First-principles data

compound  system  theory  remark  result
Cl in place of one N atom 2.4 Å below the N-terminated ε-TaN(10-11) surface  -  RPBE on rescaled rev-vdW-DF2 geometries  the same calculation in rev-vdW-DF2 missed its lab check on pure metals; metastable, as the impurity lies over 1 eV lower away from the site  substitution energy (Cl taken from gaseous HCl minus ½ H2, N returned to gaseous NH3 minus 3/2 H2) 5.50 eV; energy of segregation from the corresponding site 4.8 Å deep to this site (negative if favorable) -0.26 eV
low-density a-InGaZnO₄ (ρ = 5.24 g/cm³)  In atom (with a share of the trapped electrons; neighbours O at 2.07, 2.22 and 2.26 Å; nearest metal In at 2.81 Å; 4.02 Å from the defect) at an O vacancy holding one H (charge -1; as H on metal; the missing O was bonded to 2 Ga and 1 Zn; nearest metals Ga at 1.8 Å, Zn at 2.0 Å, Ga at 2.8 Å, Zn at 3.1 Å and Zn at 3.6 Å)  LAK on r²SCAN geometries  such values missed their lab check, which had only other elements; a learned potential made the glass; it may ionize in a larger cell; metals trap two of the electrons, and in HSE06 such forms are almost never as stable as charge +1  nuclear quadrupole interaction constant C_Q(¹¹⁵In) -339 MHz; asymmetry ηQ of the quadrupole coupling tensor 0.30